L12 NbRu3 by WC => mean density of states in a window of roughly ±0.4 eV centred on EF 1.115 states/eV per atom
Ba6Bi2K3O3Sb (space group C2/m, monoclinic) by SevenNet-l3i5 (machine-learned potential) => average volume per atom 32.0 Å³/atom
Y4Ru3Ni (space group I4/mmm), (100) surface, 4.7 Å film by DFT (PBEsol) => γ_surf 1.40 J m⁻²
Al8Ni7Si (space group Fd-3m, cubic), pair in the far arrangement by TM => mean density of states in a window of roughly ±0.4 eV centred on EF 0.341 states/eV per atom
(0001) MoZn3 surface (space group P63/mmc, hexagonal), 15.5 Å thick film by HSEsol => calculated bandgap 0.00 eV
In11Ti5 (space group P4mm, tetragonal) by OFR2 => mean density of states in a window of roughly ±0.4 eV centred on EF 0.547 states/eV per atom
(10-10) MnRh3Sc2 surface (space group P-3m1, trigonal), 11.5 Å thick film by DFT (r2SCAN) => net spin moment 0.80 Bohr magnetons per atom
Mg2PdAu4Zn (space group P4/mmm), Ga substituting for Au, 1 in 16 by DFT (PBEsol) => energy of substitution 0.07 eV
CuB2SnO6 (space group P-1), neutral Cu-on-B antisite, 30-atom cell by DFT (r2SCAN) => calculated largest gap near EF 1.353 eV, calculated electronic gap between occupied and empty levels 0.530 eV
tetragonal germanium phosphide (space group I4mm, tetragonal), neutral vacancy on the germanium sublattice (V_Ge), supercell size: 32 atoms by DFT (r2SCAN) => average nearest-neighbor outward relaxation at the defect site 0.053 Å, largest host-atom relaxation distance 0.219 Å
NbNi2 (space group Cmcm, orthorhombic) by DFT (PBEsol) => elastic-constant Debye temperature TD 382.8 K
WPd2Ag (space group P4/mmm), Au substituting for Ag, 12.5% Au by DFT (r2SCAN) => mean density of states in a window of roughly ±0.4 eV centred on EF 0.523 states/eV per atom
Ra2CaBi2 (space group Cc) by LC-ωPBE => calculated largest gap near EF 5.020 eV, calculated electronic gap between occupied and empty levels 5.020 eV
Na2AgPbCl6 (space group R3) by DFT (LDA) => mean density of states in a window of roughly ±0.4 eV centred on EF 0.286 states/eV per atom
SrAgBi (space group F-43m), (110) surface, 12.5 Å film by optB88-vdW (remark: doubtful: it includes the strain energy of another functional's geometry) => γ_surf 0.66 J m⁻²
KLi2RbTe2 (space group P4mm, tetragonal) by DD-PBE0 => calculated bandgap 3.76 eV
NaICl2 (space group R-3m), neutral I-on-Na antisite, 28-atom cell by DFT (r2SCAN) => total spin moment ms of the cell 1.999 μ_B, largest atomic spin magnetic moment 0.808 μ_B
CaPb (space group P4/mmm), (110) surface, 12.6 Å film by DFT (PBEsol) => γ_surf 0.57 J m⁻²
(1 1 0) Rh5W4Zn surface (space group P4/mmm, tetragonal), 7.8 Å thick film by r2SCAN+SOC => vacuum work function 4.73 eV
diamond-cubic Ge (space group Fd-3m) by DFT (LDA) => K0 71 GPa [measured: bulk modulus 75 GPa (diamond, single crystal, adiabatic)]
Ba2CuO4 (space group I4/mmm), (001) surface, 12.8 Å film by DFT (PBEsol) => vacuum work function 3.30 eV
CuKS (space group P63/mmc, hexagonal), silver-for-potassium substitution (Ag_K), sublattice concentration 1/8 by r2SCAN+D3(BJ) => energy of substitution 2.56 eV
(0 1 0) BiO8Sc2W surface (space group Cmmm, orthorhombic), 6.9 Å thick film by DFT (PBEsol) => γ_surf 0.48 J m⁻²
CuHf5Sb3 (space group P63/mcm, hexagonal) by BEEF-vdW => mean density of states in a window of roughly ±0.4 eV centred on EF 0.571 states/eV per atom
(1 1 0) Ru5Si4Ta surface (space group P4/mmm, tetragonal), 6.2 Å thick film by DFT (r2SCAN) => vacuum work function 4.79 eV
IrO2 (space group P42/mnm) by DFT (r2SCAN) => mean density of states in a window of roughly ±0.4 eV centred on EF 0.465 states/eV per atom
Mo4W3 (space group I4/mmm, tetragonal), neutral vacancy on the tungsten sublattice (V_W) (next to 4 Mo and 4 W), supercell size: 35 atoms by hybrid DFT (HSE06) => mean density of states in a window of roughly ±0.4 eV centred on EF 0.431 states/eV per atom
(0 1 0) CoNi2Si5V surface (space group Imm2, orthorhombic), 3.8 Å thick film by DFT (r2SCAN) => electron affinity 4.46 eV
BaCaGaIr (space group R3m, rhombohedral) by DFT (PBEsol) => elastic-constant Debye temperature TD 126.7 K
C2SiTi (space group P-4m2, tetragonal) by MACE-MPA-0 (machine-learned potential) => isotropic shear modulus μ (Hill approximation) 60.34 GPa, VRH Young's modulus 161.7 GPa, elastic stiffness coefficient c11 293.9 GPa, elastic stiffness coefficient c12 62.42 GPa, elastic stiffness coefficient c13 140.4 GPa, elastic stiffness coefficient c33 245.3 GPa
bismuth(III) selenide (Bi2Se3) (space group R-3c, rhombohedral), (0001) face, 13.0 Å thick film by HSEsol => calculated bandgap 1.34 eV [measured: bulk Bi2Se3 (R-3m): band gap 0.3 eV (298 K)]
AuBa2P (space group Fm-3m, cubic) by DFT (LDA) => me* 0.11 m_0